clean (100) surface of copper, C atom (bonded to H and 2 C, and to Cu of the surface; one of 3 alike) of intact adsorbed Ru(EtCp)2, surface concentration Γ = 0.99 nm⁻² by r²SCAN ΔSCF on r²SCAN+rVV10 geometries (remark: its lab check passed, but had no case like this; partly dissociated, with a bond stretched by over 18%) -> C 1s binding energy (referenced to the Fermi level, calibrated to one measured line) 284.28 eV
thermal ALD of ScSi on Sc/Si-terminated ScSi(010) (axes c < a < b) from Sc(acac)3, then SiH3CH3, doses: 10 Pa for 2 s then 100 Pa for 10 s, with 5 s purges, acac: acetylacetonate by a mean-field microkinetic model on r²SCAN+rVV10//rev-vdW-DF2 (worse than guessing on published processes) (remark: this model missed its lab check; the model has no silicide that is richer in Si; the precursor already loosens a ligand as it lands; the model has no sink for the precursor's carbon, so any that stays limits growth; no growth of ScSi, with solid C favoured; that may be false, as this functional puts deposition too far uphill) -> net Sc growth per cycle at 100 °C 0.00 atoms/nm²
2H-AlN, N monovacancy next to Mg incorporated on the Al sublattice, charge -1, spin 1/2, about Cs symmetry, nucleus: N with 4 Al at 1.88 to 1.90 Å, 1.9 Å from the atom with the most spin, mean of 2 alike by HSE06 -> isotropic hyperfine parameter A$_{iso}$ of ¹⁴N 12.7 MHz, dipolar hyperfine coupling T of ¹⁴N (A∥ = A$_{iso}$ + 2T) 1.12 MHz, e²Qq/h (¹⁴N) 0.13 MHz, η$_Q$ 0.87, Voronoi spin population of the atom 0.025 electrons, N$_s$↑ − N$_s$↓ in the atom's PAW sphere 0.004 electrons
zinc blende ZnO co-doped with 16.7% Na and 16.7% B on the cation sites, relaxed lattice parameters and positions (zero stress), one Zn$_{32}$Na$_8$B$_8$O$_{48}$ SQS, no configurational averaging by HSE06 on r²SCAN+rVV10 geometries (remark: this method missed its lab check) -> computed band gap E$_g$ (counting any defect levels) 2.57 eV
amorphous oxide of In and Ga in the atomic ratio 1:2, O atom (neighbours Ga at 2.02 Å (which has 4 O), In at 2.10 Å (5 O), Ga at 2.20 Å (5 O), In at 2.23 Å (5 O); 2.4 Å from the defect) at an O vacancy (charge 0; the missing O was bonded to 3 In and 1 Ga; nearest metals Ga at 1.8 Å, In at 2.0 Å, In at 2.0 Å, In at 2.8 Å and In at 3.6 Å), broadened by 1 eV, energy scale aligned to the experimental peak of ZnO by r²SCAN with half a core hole (remark: such values missed their lab check; a learned potential made the glass) -> onset energy of the oxygen K-edge NEXAFS spectrum at the 0.25 Mb level 531.39 eV, E$_{centroid}$ (O K-edge XAS, 528–548 eV) 538.30 eV, E$_{peak}$ (O K-edge XAS, peak 1 of 3) 533.6 eV, O K-edge NEXAFS peak energy (2nd peak out of 3) 540.5 eV, oxygen K-edge NEXAFS peak position (3rd peak out of 3) 543.9 eV
wurtzite GaN (space group P63mc), Mg on Ga's site next to Si on Ga's site, charge 0, C1 symmetry by r2SCAN -> ⟨d(Si–N)⟩ over 4 N neighbors of the defect Si 1.776 angstrom, total spin moment m$_{spin}$ 0 μB
near-interface H-decorated Al_Si defect in the polar-face SiO$_2$/4H-SiC stack, 5.9 Å deep in 4H-SiC, interface 1, Si-face (0001) 4H-SiC/SiO$_2$ by HISS (remark: one site in one model; not checked against measurements) -> ΔE$_{rxn}$ of passivation by atom exchange with molecular H$_2$ (< 0 if exothermic, mid-gap Fermi level in 4H-SiC) 1.04 eV
reaction Co(Me-amd)2* → Co(Me-amd)* + Me-amd* on Si-terminated CoSi2(111) precovered with 6.1 Co per nm², 1.49 nm² cell, Me-amd: N,N'-dimethylacetamidinate by harmonic transition-state theory on r²SCAN+rVV10//rev-vdW-DF2 (remark: the same calculation in rev-vdW-DF2 missed its lab check on clean surfaces' barriers; the barrier may be too high, as the path starts above the reactants' lowest state; DFT didn't follow the whole path; may be too fast, as any rise to the separated fragments isn't counted; may be bound too weakly, as this method favours another spin) -> common logarithm of the reaction probability per molecule striking the surface from the gas at 300 °C 0.0
Al$_2$O$_3$ (amorphous, initially bare) after HBr adsorption to a surface coverage of 0.9 per square nanometer, cell area 1.11 nm² by RPBE//r²SCAN+rVV10 (remark: a rebuilt layer, which a real surface needn't reach; one patch of a glass that a learned potential made) -> change in vacuum level on surface modification, aligned to the potential in the slab interior 0.31 eV
reaction AlH3(N(CH3)3)* → AlH2(N(CH3)3)* + H* on Al/Cu-terminated θ-CuAl2(101) by RPBE//rev-vdW-DF2 (remark: the path may not begin at the reactant's pose; it probably has a faster way to split) -> transition-state energy referenced to the vapour-phase reactant -0.08 eV
isolated Si adatom on Pd(100) by transition-state theory on r²SCAN+rVV10 with PBEsol's prefactor (remark: this method missed its lab check on barriers; the slab's magnetism may be an artefact; the prefactor is assumed, and may be tenfold off) -> site-exchange rate per path with a top-layer atom, 25 °C 2700 s⁻¹, site-exchange rate per path with a top-layer atom, 100 °C 220000 s⁻¹, site-exchange rate per path with a top-layer atom, 250 °C 3.3e+07 s⁻¹, site-exchange rate per path with a top-layer atom, 400 °C 5.3e+08 s⁻¹
Zn2SnO4 (space group P4122), interstitial As, with the pure elements as reservoirs by HSE06 (remark: a lower state may be missing; not checked against measurements) -> defect formation energy at the valence band maximum (q = +3) -3.41 eV, defect formation energy at the valence band maximum (q = +1) 2.32 eV
amorphous mixed oxide of indium, gallium and zinc in the atomic proportions 1:3:6, In atom (bonded to 5 O; to 6 O without the defect; 2.45 Å from the defect) at an O vacancy holding one H (charge +1; as H on metal; the missing O was bonded to 1 In, 1 Ga and 2 Zn; nearest metals Zn at 1.9 Å, Zn at 2.0 Å, Ga at 2.4 Å, In at 2.4 Å and Zn at 2.9 Å) by r2SCAN (remark: such values missed their lab check, which had only other elements; a learned potential made the glass; the sign means little, as η is near 1) -> C_Q (e²qQ/h) of ¹¹⁵In 281 MHz, asymmetry parameter η of the electric field gradient tensor 0.95
hafnon (HfO$_4$Si), Ti incorporated on the Hf sublattice, net magnetization 1 μB (q = +1), 0 μB (q = 0) by HISS -> ΔQ (+1/0) 3.46 amu^½ Å, largest atomic displacement between the +1 and 0 charge states 0.37 angstrom
wurtzite AlN with Ga on 16.7% of the cation sites and La on 16.7% of the cation sites, stress-free, one quasi-random Al32Ga8La8N48 cell, uniform polarization reversal through the layered hexagonal structure by PBEsol (remark: the same calculation in r2SCAN+rVV10 missed its lab check; real films switch at far lower fields) -> E$_c$,int from the path's maximum slope, forward direction 37.3 MV/cm, intrinsic coercive field from the maximum slope of the switching path, backward 33.8 MV/cm
interstitially incorporated Ir in amorphous GeO$_2$, ground-state site in each structural model, averaged over models by r2SCAN (remark: not checked against measurements; a learned potential made the glass) -> charge-state transition level (3+/2+) referenced to the VBM 0.65 eV, charge-state transition level (2+/+) referenced to the VBM 1.17 eV, charge-state transition level (+/0) referenced to the VBM 2.16 eV, charge-state transition level (0/-) referenced to the VBM 2.83 eV